{"formula": "PtSi₆₄", "sg": "R-3m", "case": "iron interstitial", "xc": "the study of a defect (r2SCAN, against HSE06's band edges)", "defect's formation energy in mid-gap, under the growth that favours it [eV]": 2.07, "interstitial's formation energy in mid-gap, from its element [eV]": 1.21}
{"formula": "Hg₂CdTe₃", "sg": "Cc", "case": "sulfur interstitial", "xc": "the study of a defect (r2SCAN+rVV10, against HSE06's band edges)", "defect's formation energy in mid-gap, under the growth that favours it [eV]": 1.59, "interstitial's formation energy in mid-gap, from its element [eV]": 1.05}
{"formula": "beta-CdP₂", "sg": "P4₃2₁2", "case": "gallium replacing phosphorus", "xc": "the study of a defect (r2SCAN, against HSE06's band edges)", "defect's formation energy in mid-gap, under the growth that favours it [eV]": 1.86}
{"formula": "In₇Te₁₀", "sg": "R32", "case": "magnesium interstitial", "xc": "the study of a defect (r2SCAN+rVV10, against HSE06's band edges)", "defect's formation energy in mid-gap, under the growth that favours it [eV]": 0.46, "interstitial's formation energy in mid-gap, from its element [eV]": -1.32}
{"formula": "ordered Sb₂Se₁.₅S₁.₅", "sg": "Pmc2₁", "case": "nickel replacing antimony", "xc": "the study of a defect (r2SCAN+rVV10, against HSE06's band edges)", "defect's formation energy in mid-gap, under the growth that favours it [eV]": 0.88}
{"formula": "α-BiTaO₄", "case": "silver interstitial", "xc": "the study of a defect (r2SCAN, against HSE06's band edges)", "defect's formation energy in mid-gap, under the growth that favours it [eV]": 2.49, "interstitial's formation energy in mid-gap, from its element [eV]": 2.49}
{"formula": "Ag₂CdSnTe₃S", "sg": "Cm", "case": "iron interstitial", "xc": "the study of a defect (r2SCAN+rVV10, against HSE06's band edges)", "defect's formation energy in mid-gap, under the growth that favours it [eV]": 2.05, "interstitial's formation energy in mid-gap, from its element [eV]": 1.41}
{"formula": "Ag₂HgSiSeS₃", "sg": "Cm", "case": "vanadium replacing silicon", "xc": "the study of a defect (r2SCAN, against HSE06's band edges)", "defect's formation energy in mid-gap, under the growth that favours it [eV]": 0.51, "defect's formation energy in mid-gap on its cheapest site, under the growth that favours it [eV]": 0.51}
{"formula": "ordered Cd₀.₅Zn₀.₅Te", "sg": "I-42d", "case": "lithium replacing zinc", "xc": "the study of a defect (r2SCAN+rVV10, against HSE06's band edges)", "defect's formation energy in mid-gap, under the growth that favours it [eV]": 0.03}
{"formula": "ordered Mg₀.₂₅Zn₀.₇₅Se", "sg": "I-42m", "case": "phosphorus replacing selenium", "xc": "the study of a defect (r2SCAN, against HSE06's band edges, with one trapped carrier's self-interaction removed)", "defect's formation energy in mid-gap, under the growth that favours it [eV]": 0.77}
{"formula": "Ruddlesden-Popper Sr2TiO4", "sg": "I4/mmm", "case": "Ag on Sr's site", "xc": "the study of a defect (r2SCAN, against HSE06's band edges)", "defect's formation energy in mid-gap, under the growth that favours it [eV]": 1.62, "defect's formation energy in mid-gap on its cheapest site, under the growth that favours it [eV]": 1.62}
{"formula": "Ag3AsS4", "sg": "Pmn21", "case": "interstitial Cd", "xc": "the study of a defect (r2SCAN, against HSE06's band edges)", "defect's formation energy in mid-gap, under the growth that favours it [eV]": 1.92, "interstitial's formation energy in mid-gap, from its element [eV]": 0.32}
{"formula": "ordered Sn₀.₂Ge₀.₈Te₀.₈Se₀.₂", "sg": "R3m", "case": "sodium replacing tin", "xc": "the study of a defect (r2SCAN, against HSE06's band edges)", "defect's formation energy in mid-gap, under the growth that favours it [eV]": -0.14}
{"formula": "monoclinic ZrO2", "sg": "P21/c", "case": "Ga on Zr's site", "xc": "the study of a defect (r2SCAN, against HSE06's band edges, with one trapped carrier's self-interaction removed)", "defect's formation energy in mid-gap, under the growth that favours it [eV]": 1.01}
{"formula": "β-FeP4", "sg": "C2/c", "case": "interstitial N", "xc": "the study of a defect (r2SCAN, against HSE06's band edges)", "defect's formation energy in mid-gap, under the growth that favours it [eV]": 3.26, "interstitial's formation energy in mid-gap, from its element [eV]": 2.23}
{"formula": "AgTaP₂O₆(P₂O₇)", "sg": "P2₁2₁2₁", "case": "hydrogen interstitial", "xc": "the study of a defect (r2SCAN, against HSE06's band edges, with one trapped carrier's self-interaction removed)", "defect's formation energy in mid-gap, under the growth that favours it [eV]": 0.57}
{"formula": "Cu6TaVS8", "sg": "P-4m2", "case": "Ni on Cu's site", "xc": "the study of a defect (r2SCAN, against HSE06's band edges)", "defect's formation energy in mid-gap, under the growth that favours it [eV]": 0.25}
{"formula": "C₆H₁₂O", "sg": "Pc", "case": "magnesium replacing carbon", "xc": "the study of a defect (r2SCAN+rVV10, against HSE06's band edges)", "defect's formation energy in mid-gap, under the growth that favours it [eV]": 3.50}
{"formula": "Mg4Nb2O9", "sg": "P-3c1", "case": "interstitial Li", "xc": "the study of a defect (r2SCAN, against HSE06's band edges, with one trapped carrier's self-interaction removed)", "defect's formation energy in mid-gap, under the growth that favours it [eV]": -0.41, "interstitial's formation energy in mid-gap, from its element [eV]": -2.06}
{"formula": "rhombohedral perovskite BiAlO₃", "case": "antimony replacing aluminum", "xc": "the study of a defect (r2SCAN, against HSE06's band edges, with one trapped carrier's self-interaction removed)", "defect's formation energy in mid-gap, under the growth that favours it [eV]": 0.04}
{"formula": "wurtzite-stannite Cu₂CdSiS₄", "case": "sodium interstitial", "xc": "the study of a defect (r2SCAN, against HSE06's band edges, with one trapped carrier's self-interaction removed)", "defect's formation energy in mid-gap, under the growth that favours it [eV]": 1.75, "interstitial's formation energy in mid-gap, from its element [eV]": -0.08}
{"formula": "ordered In₀.₈₇₅Al₀.₁₂₅Sb", "sg": "F-43m", "case": "copper replacing indium", "xc": "the study of a defect (r2SCAN+rVV10, against HSE06's band edges)", "defect's formation energy in mid-gap, under the growth that favours it [eV]": 1.19, "defect's formation energy in mid-gap on its cheapest site, under the growth that favours it [eV]": 1.19}
{"formula": "Cu₂HgSiS₄", "sg": "Pmn2₁", "case": "iron replacing copper", "xc": "the study of a defect (r2SCAN, against HSE06's band edges)", "defect's formation energy in mid-gap, under the growth that favours it [eV]": 0.72}
{"formula": "TiSnO₄", "sg": "Cmmm", "case": "cobalt replacing titanium", "xc": "the study of a defect (r2SCAN, against HSE06's band edges)", "defect's formation energy in mid-gap, under the growth that favours it [eV]": 1.34}